Simulation summary

With PBEsol, we obtain for SnMoO₅ [Amm2] (at 5 GPa) a volume of 13.5 Å³/atom.
Calculations on TiWCr₂C₂ [P4mm] (uniaxial strain ∥ [110]: +0.75%) with vdW-DF-cx yield a computed band gap of 0.00 eV.
With AM05, we obtain for matlockite (PbFCl) [P4/nmm] (at 6 GPa) an electron effective mass of 0.39 m_e.
Calculations on YGaTl [P6̄2m] with r2SCAN yield a density of states within about 0.2 eV of the Fermi level of 0.584 states/eV per atom.
Calculations on Zn₄SSe₂Te [P3m1] with LDA (remark: without LO-TO splitting) yield a highest zone-center phonon of 334 cm-1.
With r2SCAN, we obtain for Ba₃HfTi₂O₉ [Pmm2] (+0.8% (001) biaxial strain) a computed band gap of 2.55 eV.
With SCAN, we obtain for K₃BaSe₂I [P4/mmm] (in the unit cell of K₃BaSe₂Br) a computed band gap of 1.28 eV.
Calculations on a two-dimensional (2D) nanosheet of TiSTe (in-plane uniaxial ε = -1.5%, ⊥ shortest lattice translation) with rSCAN yield a computed band gap of 0.00 eV.
Calculations on KMnGaF6 [Imma] with PBE+U yield a lattice constant a of 7.382 Å, a lattice constant b of 7.543 Å and a lattice constant c of 10.57 Å.
With PBEsol, we obtain for a two-dimensional (2D) nanosheet of Sn₄S₃Se (strained +0.75% along both in-plane axes) (remark: doubtful) an ionization potential of 4.30 eV.
Calculations on 3R-MoS2 [R3m] (+1% biaxial strain in the (0001) plane) with PBE+D3(BJ) yield a static dielectric constant of 13.4. When unstrained MoS2 (2H, P63/mmc) is measured, the static permittivity is 6.28 (single crystal, along c, 298 K, derived from single-oscillator fit, infrared reflectance).
Calculations on Pb₆SnS₇ [R3̄m] (at 3 GPa) with PBE yield a change in volume of -4.970 %.
Calculations on In [P63/mmc] with PBEsol (remark: doubtful) yield a mean Fermi velocity of 13.07 10⁵ m/s.
Calculations on Ga₂Al₂P₃As [Pm] (uniaxial strain ∥ [100]: +3.6%) with PBEsol yield a volume of 21.3 Å³/atom.
With HSE06@PBE, we obtain for CdZnSeTe [P3m1] a computed band gap of 1.56 eV.
Calculations on SnCSi₂Se₈ [P3m1] with r2SCAN (remark: doubtful) yield a density of states within about 0.4 eV of the Fermi level of 0.582 states/eV per atom.